Computed values

Compound  System  Theory  Remark  Quadrupole coupling C_Q of ⁶⁷Zn [MHz]
low-density non-crystalline InGaZnO4 (mass density 5.24 g/cm³)  Zn atom (bonded to 4 O at 1.95 to 2.05 Å), defect-free, melt-quenched sample 6  LAK on r2SCAN geometries  such values missed their lab check; a learned potential made the glass; the sign means little, as η is near 1  20.5